Computed values

formula, symmetry, system, functional, remark, density of states within about 0.2 eV of the Fermi level [states/eV per atom]
HfAl, P-6m2, "(11-20) surface, 7.7 Å film", DFT (PBEsol), doubtful, 0.577
Ti (titanium), -, "(10-10)-cut slab, around 10 angstroms thick, outermost titanium swapped out for niobium", DFT (PBEsol), -, 1.694
D0a MoNi3, -, -, WC, -, 0.811
PtPdZn2, Cmcm, "(001) surface, 8.1 Å film", DFT (PBEsol), doubtful, 0.399
Pt3Au2Ag, Amm2, "(010) surface, 8.3 Å film", DFT (PBEsol), doubtful, 0.689
PtPd5Si3, "Amm2, orthorhombic", "(010) face, t_film = 11.2 Å", DFT (PBE), "doubtful: the k-mesh, or the interpolation on it, may be too coarse", 0.290
PtAg, "P-6m2, hexagonal", "(11-20) face, t_film = 4.2 Å", PBEsol+SOC, -, 0.895
rock-salt hafnium mononitride, "Fm-3m, cubic", "(001) face, t_film = 4.5 Å", DFT (PBEsol), -, 0.479
LaIrSi3, "I4mm, tetragonal", "(100) face, t_film = 4.3 Å", DFT (PBE), -, 0.654
HfSeTe, "P-3m1, trigonal", "two-dimensional crystal, N = 4 layers", DFT-LDA, -, 0.233
NiAs-type palladium antimonide, -, "(11-20) face, t_film = 6.1 Å", optB88-vdW, -, 0.630
CoAgAs2, "P-3m1, trigonal", "(11-20) face, t_film = 3.8 Å", DFT-LDA, -, 0.785